First-principles data

* monoclinic W₄Ta₃Mo (No. 6): PET-OMat-S (machine-learned potential) bulk modulus K 239 GPa
* monoclinic ordered W₀.₅Mo₀.₅Te₂ (No. 8): rVV10 bulk modulus K 40 GPa
* Sr4CuCoN4 (C2/m): MACE-MPA-0 (machine-learned potential) bulk modulus K 62 GPa
* trigonal Ti₂Co₂NiSi₄ (No. 156): GGA-PBEsol bulk modulus K 167 GPa
* orthorhombic ordered Sn₀.₂₅Ge₀.₅Si₀.₂₅O₂ (No. 35): SevenNet-l3i5 (machine-learned potential) bulk modulus K 213 GPa
* SnGe2Si7C2 (Cm): PET-OMat-S (machine-learned potential) bulk modulus K 90 GPa
* tetragonal HfTaC₂ (No. 115): LDA bulk modulus K 215 GPa
* tetragonal MoGeSi (No. 107): GGA-PBE bulk modulus K 180 GPa
* InGa4Al3Sb6As2 (Pm): PET-OMat-S (machine-learned potential) bulk modulus K 48 GPa
* diamond (C): revPBE bulk modulus K 434 GPa; vs lab value: bulk modulus 443 GPa (diamond)
* trigonal CdHg₂Zn₃Se₃Te₃ (No. 157): Stillinger-Weber (force field) bulk modulus K 56 GPa
* orthorhombic CdBi₂O₆ (No. 31): MACE-MPA-0 (machine-learned potential) bulk modulus K 87 GPa